formula & symmetry & system & theory & remark & result \\
\hline
Ba2TiOF6 & Cc & +3% uniaxial strain along [010] & PBEsol & doubtful & hole effective mass (harmonic mean over directions) 1.463 m_0 \\
Mo$_2$Co$_3$Ni$_3$ & Pmmm & - & RPBE & doubtful: it includes the strain energy of another functional's geometry & formation energy per atom 0.07 eV per atom \\